Computed values

NaFeI4 in I-4; PBEsol+SOC (remark: not the ground state); magnetic moment per atom: 0.82 μB per atom
Co6Zn3Sn2Pb in Immm, no. 71; r2SCAN meta-GGA; magnetic moment per atom: 0.34 μB per atom
CsCl-type CoHf; r2SCAN-L; magnetic moment per atom: 0.48 μB per atom
L21 GdCu2In; LDA+U; magnetic moment per atom: 1.79 μB per atom
copper metasilicate (CuSiO3) in Pmma, no. 51, +0.5% biaxial strain in the (001) plane; HSE06+D3(BJ) (remark: not the ground state); magnetic moment per atom: 0.20 μB per atom
Sn2VS3Se3 in P3m1, no. 156, at 1 GPa; PBEsol+SOC; magnetic moment per atom: 0.12 μB per atom
Ni4MnCu3 in Fmm2, no. 42; r2SCAN meta-GGA; magnetic moment per atom: 0.77 μB per atom
FeGa2O4 in P-3m1, no. 164; r2SCAN+rVV10; magnetic moment per atom: 0.60 μB per atom
IrAsO4 in I41md, no. 109; WC; magnetic moment per atom: 0.00 μB per atom
FeCo2PdN in P4/mmm, no. 123; rVV10; magnetic moment per atom: 1.23 μB per atom
TiVCo2Bi2 in P-4m2, no. 115; MS0 (remark: doubtful); magnetic moment per atom: 0.17 μB per atom
HfMnIrRh in F-43m; r2SCAN meta-GGA; magnetic moment per atom: 1.25 μB per atom
CdPdNiIn in F-43m, on the lattice of MgPdNiIn; SOGGA11; magnetic moment per atom: 0.00 μB per atom
MnCdZnO3 in P-3m1, no. 164, on the lattice of MgCdZnO3; DFT (PBEsol); magnetic moment per atom: 0.82 μB per atom
Mn3AuN in P-4m2, no. 115; DFT (PBEsol); magnetic moment per atom: 0.00 μB per atom
Fe2Co in P-3m1, no. 164, +3% biaxial strain in the (0001) plane; r2SCAN meta-GGA; magnetic moment per atom: 2.45 μB per atom
PdNi2In in P4/mmm; HSE03 (remark: doubtful: it relaxed to a cell whose proportions differ from the given one's by over 8%); magnetic moment per atom: 0.40 μB per atom
Cu2CoSiSe4 in I-42m, no. 121; DFT (PBEsol); magnetic moment per atom: 0.00 μB per atom
ordered MnFeHf0.5Zr0.5Si2 in C222, no. 21, +3.6% shear strain between [010] and [001]; r2SCAN meta-GGA; magnetic moment per atom: 0.97 μB per atom
FeC2N2S2 in C2/m, no. 12, +1.5% uniaxial strain along [100], other dimensions held; r2SCAN meta-GGA (remark: not the ground state); magnetic moment per atom: 0.57 μB per atom
PtNi2Ga in P4/mmm, no. 123; HSE06 hybrid DFT; magnetic moment per atom: 0.31 μB per atom
Mn2NiPt9 in P-3m1; AM05; magnetic moment per atom: 0.79 μB per atom
ordered MnRu2Al1.5In1.5 in I4/mmm, no. 139, on the lattice of Mn2Fe4Al3In3; r2SCAN meta-GGA (remark: doubtful: two programs disagree under PBEsol); magnetic moment per atom: 0.73 μB per atom
L12 Fe3Ge, -3% uniaxial strain along [111], other dimensions held; DFT (PBEsol); magnetic moment per atom: 1.53 μB per atom; vs expt.: unstrained Fe3Ge (cubic L1_2 (ε1), Pm-3m): saturation moment per atom 1.65 μB (0 K)
MnGa4 in Im-3m, at 4 GPa; DFT (PBEsol); magnetic moment per atom: 0.00 μB per atom
Gd3Sc3TeO12 in R3; HSE06 hybrid DFT; magnetic moment per atom: 1.11 μB per atom
MnCo2Sn in Fm-3m, -3% uniaxial strain along [110]; HSE06 hybrid DFT; magnetic moment per atom: 1.86 μB per atom; vs expt.: unstrained MnCo2Sn (Fm-3m): saturation moment per atom 1.27 μB
Re2CoZn in P4mm, no. 99; WC; magnetic moment per atom: 0.22 μB per atom
MnCo2Ni2 in C2/m, no. 12; r2SCAN meta-GGA; magnetic moment per atom: 1.73 μB per atom
AgMnInTe3 in P1, no. 1, +3% biaxial strain in the (100) plane, other dimensions held; HSE06 hybrid DFT; magnetic moment per atom: 0.00 μB per atom
GdMoN3 in Cmcm, no. 63; HSE06 hybrid DFT; magnetic moment per atom: 1.40 μB per atom
PtNi5 in P2/m, no. 10; r2SCAN+rVV10; magnetic moment per atom: 0.72 μB per atom